DFT results

4H-SiC(0001) slab whose top Si atoms each carry one OH, ordered monolayer of the silanetriol C11H26O3Si (O-H* + R-Si(OH)3 → O-Si(OH)2R* + H2O, R = undecyl), 3.49 molecules per nm², 2 per cell
functional: optB88-vdW on rev-vdW-DF2 geometries
remark: not checked against measurements; on the hexagonally stacked one of this polytype's two terraces; the silanes aren't cross-linked
SAM formation energy per molecule vs the unfunctionalized surface and gas-phase precursor (negative if exothermic): -1.73 eV